Simulation summary

We ran r2SCAN+rVV10 on the point defect Sn_Sb in Al₄Sb₃As (P4̄3m) (chemically ordered alloy) (remark: this charge state isn't settled) and found that its QTAIM charge of the Sn atom with the defect in the +1 charge state is -1.35 e.